In₄As₃Sb (P4̄m2) by DFT (r2SCAN) -> lattice parameter a 4.405 angstrom, length of lattice vector c 12.43 angstrom, crystallographic density Dx 5.547 g/cc, average nearest-neighbour interatomic distance 2.680 angstrom
LiTlTiF₆ (P312) by SevenNet-0 (machine-learned potential) (remark: without LO-TO splitting) -> top zone-centre optical mode 549 cm⁻¹
Cd₂CuC₁₀N₄O₈H₁₄Cl₄ (P1̄) by BEEF-vdW -> net magnetic moment μ 0.0 μ_B/atom
C₇H₇ClO₄ (P1̄) by TASK -> theoretical bandgap energy 3.4 eV
LuNiSb (F-43m), on the lattice of ScNiSb by DFT (r2SCAN) -> net magnetic moment μ 0.0 μ_B/atom
Be₂GeSiAs₄ (Ama2) by PET-OMAD-S (machine-learned potential) -> K0 72 GPa
D022 NbAl₃ (I4/mmm), under +2.25% shear between [100] and [001] by hybrid DFT (HSE06) -> DOS within ~0.2 eV of EF 0.117 states/eV per atom, E(ε) − E(0) 2.859 meV atom⁻¹, tangential stress 2.591 GPa
CuAl₃As₂Se₂ (P4̄m2) by DFT (r2SCAN) -> cell volume per atom 22 Å^3/atom
Zr₄TiRuN₆ (Amm2) by PET-OMat-S (machine-learned potential) -> cell volume per atom 12 Å^3/atom
BaAl₂In₂O₇ (P6₃/m), at 4.5 GPa by HSEsol -> elastic Debye temperature θD 489.7 K
CsSnTe2 (I4/mcm) by DFT (PBEsol) -> cell volume per atom 38 Å^3/atom
MgGaAlS₃Se (Cm) by DFT (r2SCAN) -> formation energy -1.2 eV per atom